* dissociative attachment of an electron to an isolated AlF3(thf) molecule to give atomic fluorine and an AlF2(thf)⁻ anion made up of loosely bound fragments, thf: tetrahydrofuran: r²SCAN-D4//ωB97X-D3(BJ) (remark: not checked against measurements) thermodynamic threshold energy at 0 K 6.04 eV